Simulation summary

crystal & system & method & remark & harmonic frequency [1/cm] \\
\hline
SiO2(101) (α-cristobalite, 4.9 single silanols/nm²) & band of the O-C stretch of CH3 bonded to O (the lower in wavenumber of 2 such; one mode per cell) at the reacting site after the step Hf-O-H* + Ti(OMe)4 → Hf-O-Ti(OMe)3* + MeOH (earlier: HfCl4 binds at O-H and loses Cl as HCl, then H2O replaces the grafted group's Cl with OH, releasing HCl (three times)), computational cell 1.6 nm² in area & rev-vdW-DF2 & such values missed their lab check in r2SCAN+rVV10; the product may have lower forms & 1056 \\